First-principles data

Rb₆ZnS₄ (rubidium zinc sulfide) (P6₃mc); r2SCAN + spin-orbit coupling; valence-band spin-splitting energy 12 meV; spin-orbit-induced spin splitting in the conduction band 0.00 meV
Fr₂TlInCl₆ (francium thallium indium chloride) (Fm3̄m); r2SCAN + spin-orbit coupling; valence-band spin-splitting energy 0.00 meV; VB spin-splitting coefficient α 0.00 eV Å; spin-orbit-induced spin splitting in the conduction band 0.00 meV; conduction band spin splitting parameter α_c 0.00 eV Å
AtO₆RaSc (P312); r2SCAN + spin-orbit coupling; valence-band spin-splitting energy 12 meV; VB spin-splitting coefficient α 0.15 eV Å; spin-orbit-induced spin splitting in the conduction band 0.00 meV
NaO₄RbTe (P6₃); r2SCAN + spin-orbit coupling; valence-band spin-splitting energy 12 meV; VB spin-splitting coefficient α 0.12 eV Å; spin-orbit-induced spin splitting in the conduction band 0.00 meV
Ag2PbGeS4 (Ama2); r2SCAN + spin-orbit coupling; valence-band spin-splitting energy 0.00 meV; spin-orbit-induced spin splitting in the conduction band 150 meV
AgCuSe (silver copper selenide) (Cm); r2SCAN + spin-orbit coupling; valence-band spin-splitting energy 21 meV; spin-orbit-induced spin splitting in the conduction band 4 meV
Cl₂F₄NaV (C2/m); r2SCAN + spin-orbit coupling; valence-band spin-splitting energy 0.00 meV; VB spin-splitting coefficient α 0.00 eV Å; spin-orbit-induced spin splitting in the conduction band 0.00 meV; conduction band spin splitting parameter α_c 0.00 eV Å
Li2CdGeCl6 (R3); r2SCAN + spin-orbit coupling; valence-band spin-splitting energy 8 meV; spin-orbit-induced spin splitting in the conduction band 1 meV
C₂₂H₁₈N₄O₄ (P1̄); r2SCAN + spin-orbit coupling; valence-band spin-splitting energy 0.00 meV; VB spin-splitting coefficient α 0.00 eV Å; spin-orbit-induced spin splitting in the conduction band 0.00 meV; conduction band spin splitting parameter α_c 0.00 eV Å
GeNb2O6 (Cc); r2SCAN + spin-orbit coupling; valence-band spin-splitting energy 0.00 meV; spin-orbit-induced spin splitting in the conduction band 22 meV
BaYCuS₃ (barium yttrium copper sulfide) (Cmcm); r2SCAN + spin-orbit coupling; valence-band spin-splitting energy 0.00 meV; VB spin-splitting coefficient α 0.00 eV Å; spin-orbit-induced spin splitting in the conduction band 0.00 meV; conduction band spin splitting parameter α_c 0.00 eV Å
Rb₂Li₂ZrSe₄ (rubidium lithium zirconium selenide) (C2/m); r2SCAN + spin-orbit coupling; valence-band spin-splitting energy 0.00 meV; VB spin-splitting coefficient α 0.00 eV Å; spin-orbit-induced spin splitting in the conduction band 0.00 meV; conduction band spin splitting parameter α_c 0.00 eV Å
F₄InSb (P2₁/c); r2SCAN + spin-orbit coupling; valence-band spin-splitting energy 0.00 meV; VB spin-splitting coefficient α 0.00 eV Å; spin-orbit-induced spin splitting in the conduction band 0.00 meV; conduction band spin splitting parameter α_c 0.00 eV Å
C₁₃H₁₅NOS₂ (P2₁); r2SCAN + spin-orbit coupling; valence-band spin-splitting energy 3 meV; spin-orbit-induced spin splitting in the conduction band 0.00 meV
BrCuP₄S₃ (Cmce); r2SCAN + spin-orbit coupling; valence-band spin-splitting energy 0.00 meV; VB spin-splitting coefficient α 0.00 eV Å; spin-orbit-induced spin splitting in the conduction band 0.00 meV; conduction band spin splitting parameter α_c 0.00 eV Å
Ba2SeO5 (I4mm); r2SCAN + spin-orbit coupling; valence-band spin-splitting energy 0.00 meV; spin-orbit-induced spin splitting in the conduction band 0.00 meV
RbTl2TaSe4 (I-42m); r2SCAN + spin-orbit coupling; valence-band spin-splitting energy 25 meV; VB spin-splitting coefficient α 0.53 eV Å; spin-orbit-induced spin splitting in the conduction band 320 meV
Sr₂Hf₃O₈ (strontium hafnium oxide) (C2/m); r2SCAN + spin-orbit coupling; valence-band spin-splitting energy 0.00 meV; VB spin-splitting coefficient α 0.00 eV Å; spin-orbit-induced spin splitting in the conduction band 0.00 meV; conduction band spin splitting parameter α_c 0.00 eV Å
RbAsIF3 (P-1); r2SCAN + spin-orbit coupling; valence-band spin-splitting energy 0.00 meV; VB spin-splitting coefficient α 0.00 eV Å; spin-orbit-induced spin splitting in the conduction band 0.00 meV; conduction band spin splitting parameter α_c 0.00 eV Å
KLiPbF₄ (potassium lithium lead fluoride) (P2₁/m); r2SCAN + spin-orbit coupling; valence-band spin-splitting energy 0.00 meV; VB spin-splitting coefficient α 0.00 eV Å; spin-orbit-induced spin splitting in the conduction band 0.00 meV; conduction band spin splitting parameter α_c 0.00 eV Å
CaSnB2S6 (R-3); r2SCAN + spin-orbit coupling; valence-band spin-splitting energy 0.00 meV; VB spin-splitting coefficient α 0.00 eV Å; spin-orbit-induced spin splitting in the conduction band 0.00 meV; conduction band spin splitting parameter α_c 0.00 eV Å
GePtSe (P2₁3); r2SCAN + spin-orbit coupling; valence-band spin-splitting energy 61 meV; spin-orbit-induced spin splitting in the conduction band 22 meV
ZnAu₂F₁₂ (zinc gold fluoride) (C2/c); r2SCAN + spin-orbit coupling; valence-band spin-splitting energy 0.00 meV; VB spin-splitting coefficient α 0.00 eV Å; spin-orbit-induced spin splitting in the conduction band 0.00 meV; conduction band spin splitting parameter α_c 0.00 eV Å
CsTl₂LaCl₆ (cesium thallium lanthanum chloride) (R3); r2SCAN + spin-orbit coupling; valence-band spin-splitting energy 0.00 meV; VB spin-splitting coefficient α 0.05 eV Å; spin-orbit-induced spin splitting in the conduction band 130 meV; conduction band spin splitting parameter α_c 0.53 eV Å